DFT results

When tetragonal ordered Sn0.25Si0.25Ge0.5 (space group No. 122) (+1.5% (001) biaxial strain) is calculated with PET-OMAD-S (machine-learned potential), the mean atomic volume is 24.9 Å³/atom.
When Sn2SeCTe5 (space group P3m1) is calculated with rev-vdW-DF2, the mean atomic volume is 27.8 Å³/atom.